GaN (wurtzite), Zn content 12.5% and Si content 12.5% of cation sites, relaxed lattice parameters and positions (zero stress), one Ga36Zn6Si6N48 SQS, no configurational averaging
functional: DFT-PBEsol
remark: not checked against measurements
clamped static relative permittivity perpendicular to the c axis: 10.57
εzz (static, z ∥ c) at constant strain: 11.70